Computed values

| compound | symmetry | system | functional | remark | isotropic ¹⁷⁷Hf hyperfine coupling a [MHz] | axial ¹⁷⁷Hf hyperfine coupling b (A∥ = a + 2b) [MHz] |
|---|---|---|---|---|---|---|
| monoclinic HfO2 | P21/c | interstitial H, charge 0, spin 1/2, about C1 symmetry, nucleus: Hf with 7 O at 2.05 to 2.26 Å and 1 H at 2.13 Å, 2.13 Å from the atom with the most spin | PBEsol on HSE06 geometries | this charge is never the stable one; the isotropic part lacks core polarization | 21.0 | 7.84 |